Calculated properties

Ti2NbSi2 (P4/mbm), +3% uniaxial strain along [110], other dimensions held / PET-OMat-S (machine-learned potential) / lowest optical phonon at the zone centre (negative if imaginary): 128.3 cm⁻¹
Be2SSe (P-4m2) / AM05 / volume: 16 Å³ per atom